Calculated properties

Zr6Pb3C4 (space group P-6m2, hexagonal); r2SCAN; density 8.68 g/cm³; energy above competing phases 15 meV/atom; cohesive energy 6.43 eV/atom; states at Fermi level 0.31 per eV per atom
Sc2Ti3N6 (space group C2/m); r2SCAN; density 4.37 g/cm³; energy above competing phases 49 meV/atom; cohesive energy 6.44 eV/atom
La9ThAl2N5 (space group P4/mmm, tetragonal); PBEsol; net magnetic moment 0.00 μB per atom
(401)-oriented ScPd7 surface (space group Cmmm, orthorhombic); r2SCAN; surface energy 1.75 J/m²
CoPt3 (space group Cmmm, orthorhombic); r2SCAN; mean surface energy of the equilibrium shape 1.54 J/m²; share of the equilibrium shape on its main form of face 57 %; flatness of the equilibrium shape 1.14; elongation of the equilibrium shape 1.23; sphericity of the equilibrium shape 0.88; formation energy of a 5 nm particle 0.126 eV per atom
NaMn2V2(PO4)3 (space group C2/c, monoclinic); r2SCAN+U; shear modulus 40 GPa; Young's modulus 107 GPa
Ni2GeSb (space group Pmmn, orthorhombic); r2SCAN; formation energy -0.23 eV per atom
(10-13)-oriented theta-dinickel silicide surface (space group P6_3/mmc, hexagonal), no spin; r2SCAN; work function 4.79 eV [observed: Ni2Si (Pnma): work function = 4.9 eV]
NaCl-type tin(II) selenide; r2SCAN+rVV10; density 6.13 g/cm³; energy above competing phases 40 meV/atom; cohesive energy 3.52 eV/atom; states at Fermi level 0.01 per eV per atom [observed: SnSe (Pnma): cohesive energy = 619 kJ/mol (heats of formation); SnSe (orthorhombic, Pnma): density = 6.179 g/cm³ (300 K)]
(010)-oriented Ba5Bi2O2 surface (space group Pnma, orthorhombic); r2SCAN+rVV10 (remark: may be polar); surface energy 0.46 J/m²
Ba9Sn11O30 (space group P1), (100) surface; r2SCAN; surface energy 1.24 J/m²
C40 tantalum disilicide (space group P6_222, hexagonal); r2SCAN+rVV10; net magnetic moment 0.00 μB per atom
VSbO5 (space group C2/c, monoclinic); r2SCAN+rVV10; formation energy -2.01 eV per atom
AlW2O6 (space group P-1, triclinic); r2SCAN; shear modulus 137 GPa; Young's modulus 352 GPa
SmNiSn (space group Pnma), (101) surface; r2SCAN (remark: on (101), nearest to Ni and Sm); energy of CH4's fragments side by side in r2SCAN 0.03 eV
KAcN2H2 (space group R-3m); r2SCAN; shear modulus 29 GPa; Young's modulus 72 GPa